DFT results

Calculations on MgZnHfTiN4 (space group P2/m) (-1.2% biaxial strain in the (001) plane) with r2SCAN meta-GGA yield an elastic strain energy of 4.680 meV per atom and an average in-plane stress (tensile positive) of -6.069 GPa.
Calculations on TiCd2 (space group P4/nmm) with r2SCAN+rVV10 yield a computed E_gap of 0.00 eV.
With r2SCAN meta-GGA, we obtain for WO3 (space group P-421m) (+0.75% biaxial strain in the (001) plane) a computed E_gap of 1.86 eV. Experimentally, WO3 (P21/c) has a band gap of 2.8 eV (n-type).
With HISS, we obtain for Li4CuNBrCl (space group Imm2) an average volume per atom of 16.3 Å^3/atom.
With DFT-LDA, we obtain for RbN3 (space group P4/mmm) an electron band mass of 0.68 m_0.
Calculations on MnNi3Ga2 (space group P-3m1) with r2SCAN meta-GGA yield a net magnetic moment μ of 0.77 μ_B/atom.
Calculations on Ra2LaSbO6 (space group R-3) with r2SCAN meta-GGA (remark: doubtful) yield an electron band mass of 0.38 m_0.
Calculations on Y2Ir3Ga (space group R-3m) with SevenNet-l3i5 (machine-learned potential) yield an average volume per atom of 18.2 Å^3/atom.
With DFT (PBEsol), we obtain for BaZnCu2P2 (space group P-3m1) a DOS near EF (about ±0.2 eV) of 0.113 states/eV per atom.
With r2SCAN meta-GGA, we obtain for CuAgSn2N2O2 (space group Pm) (remark: without LO-TO splitting) a maximum zone-center phonon frequency (no LO-TO splitting) of 779 cm⁻¹.
Calculations on CaScGa (space group P4/nmm) with PET-MAD-S 1.6 (machine-learned potential) yield a heat of formation of -0.52 eV/atom.
With BLYP, we obtain for Rb2Mg2PSb (space group P4mm) an incompressibility of 18 GPa.
Calculations on InSn2 (space group Fmmm) with HSE06 hybrid DFT yield a DOS near EF (about ±0.2 eV) of 0.418 states/eV per atom and a mean Fermi velocity ⟨vF⟩ of 13.34 10⁵ m/s.
With HSE06 hybrid DFT, we obtain for V5Ni (space group P2/m) an average volume per atom of 12.5 Å^3/atom.
With DFT (PBEsol), we obtain for In3Al4P7 (space group R3m) (+2.4% uniaxial strain along [1-100]) a softest optical mode frequency at q = 0 (negative if unstable) of 36.34 cm⁻¹, an average high-frequency dielectric constant of 9.381 and a mean long-wavelength refractive index of 3.063.
Calculations on Hg5SeTe4 (space group R3m) with MS-PBEl (remark: doubtful: it includes the strain energy of another functional's geometry) yield a heat of formation of -0.21 eV/atom.